DFT results

According to hybrid DFT (HSE06), an N vacancy near the interface of Al2SiO5 on GaN(0001) (6.2 Å into the GaN from interface 2, the N face, (000-1), of GaN against Al2SiO5, at a site bonded to 4 Ga) (remark: one site in one model; a metastable level; this method missed its lab check) has a position of the vertical +2 → +1 level above the top of the valence band of GaN of 1.32 eV, a relaxation energy after the vertical transition from charge +2 to +1 of 0.97 eV, a position of the vertical +1 → +2 level above the top of the valence band of GaN of -0.48 eV, a relaxation energy after the vertical transition from charge +1 to +2 of 0.83 eV and an offset ΔQ of the potential energy minima in the configuration coordinate diagram, +2/+1 of 3.9 amu^½ Å. At the DFT (r2SCAN) level, an isolated 0.45 nm thick (100) slab of cubic HfN [Fm3̄m, No. 225] (2-layer slab) shows a g(EF), electronic density of states per atom at the Fermi level of 0.483 states/(eV atom). According to r2SCAN+rVV10, a (101) superlattice of rutile TiO2 and SiO2 (3 and 1 cation planes in turn, stress-free, space group P21/c, the ideal rutile cell's axes) (remark: this method missed its lab check; undoped rutile TiO2 comes out much too soft) has an ω_soft (E ∥ a) of 114 cm^-1, a frequency of the b-polarised soft phonon of 66 cm^-1, a soft-mode wavenumber along c of 82 cm^-1, a proportion of the ionic dielectric response along a arising from the soft phonon of 0.59, a soft-mode share of the b-axis lattice permittivity of 0.37 and a fraction of the c-axis ionic permittivity due to the soft mode of 0.36. At the RPBE on r2SCAN geometries level, Bi impurity in trigonal NNb₂ [P3̄1m, No. 162] (rich limits from the elemental reference phases or the onset of spontaneous vacancy formation, neglecting secondary compound phases) (remark: the same calculation in r2SCAN missed its lab check; this route is in doubt) shows an equilibrium activation energy for diffusion by the Nb vacancy mechanism, relative to its most stable site (Nb-rich limit) of 5.10 eV and an activation energy for Nb-vacancy-mediated diffusion at equilibrium under N-rich conditions, referenced to the most stable site of 3.89 eV. At the r2SCAN+rVV10 level, one N2 molecule in a-SiO_x with x = 1.5 (simulation cell: Si₄₄O₆₆) (most stable site in a single supercell, center 3.05 Å from the nearest unperturbed host atom, shortest guest–host distance d(N–O) = 2.95 Å, static) (remark: the glass is a bond-switching model) shows a QTAIM charge of the molecule of -0.01 e, an internuclear distance of the molecule's bond of 1.112 Å, a maximum displacement d_max of any glass atom of 0.10 Å and an energy cost of deforming the glass of 0.01 eV. At the r2SCAN+rVV10//rev-vdW-DF2 level, the dissociation of Zn(C₂H₅)₂* into Zn(C₂H₅)* and C₂H₅* on the Ir(111) surface precovered with C₂H₅ at 4.8 nm⁻² (1.03 nm² of surface per periodic cell) (remark: the same calculation in rev-vdW-DF2 missed its lab check on clean surfaces' barriers) shows a TS energy vs. gas-phase reactant of -0.93 eV and a ΔEa,app (covered − clean), with gas-phase reference states of 1.48 eV. According to RPBE//r2SCAN+rVV10, the ligand transfer F* + SiCl3(CH3) → Cl* + SiFCl2(CH3), which hands Cl to a top Al atom (originally bonded to 5 F) on α-AlF₃(011̄2) at the pentacoordinated surface site (simulation cell with a 1.92 nm² cross-section parallel to the surface) (remark: r2SCAN+rVV10 missed its lab check on barriers) has an Ea from the adsorbed state of 0.81 eV, an energy of the TS referenced to the separated reactants of 1.05 eV and an Ea,rev (from the adsorbed products) of 0.25 eV. At the LAK on r2SCAN+rVV10 geometries level, 2H-WSe₂ (P63/mmc) with a substitutional Cl_Se density of 5.0×10²⁰ cm⁻³ (1.56% of the Se sublattice) (periodically doped bulk layered solid, neutral dopants, cell held at the pristine r2SCAN+rVV10 size and shape, no spin-orbit interaction) (remark: not checked against measurements) shows a magnetic moment per dopant atom of 0.38 Bohr magnetons, a magnetic moment of the chlorine atom of 0.01 Bohr magnetons and a mag. moment on the atoms bonded to Cl of 0.28 Bohr magnetons.